BSE on r2SCAN predicts that Cd2PCl2 in P21/c has a linear dichroism of the P K edge of 0.29 Mb and a depth of the P K edge's first peak under the conduction band by the Bethe-Salpeter equation of 0.1 eV.
BSE on r2SCAN predicts that AgCu2PS4 in Pmn21 has a linear dichroism of the P K edge of 0.10 Mb and a depth of the P K edge's first peak under the conduction band by the Bethe-Salpeter equation of 0.5 eV.
BSE on r2SCAN predicts that LiP5 in Pna21 has a linear dichroism of the P K edge of 0.37 Mb and a depth of the P K edge's first peak under the conduction band by the Bethe-Salpeter equation of 0.1 eV.
BSE on r2SCAN predicts that Mg2SnGeP4 in I-4 has a linear dichroism of the P K edge of 0.05 Mb and a depth of the P K edge's first peak under the conduction band by the Bethe-Salpeter equation of 0.7 eV.
BSE on r2SCAN gives K2PdP2 in Cmcm a linear dichroism of the P K edge of 0.20 Mb and a depth of the P K edge's first peak under the conduction band by the Bethe-Salpeter equation of 1.0 eV.
BSE on r2SCAN predicts that GaAl3P4 in P-43m has a linear dichroism of the P K edge of 0.00 Mb and a depth of the P K edge's first peak under the conduction band by the Bethe-Salpeter equation of -1.5 eV.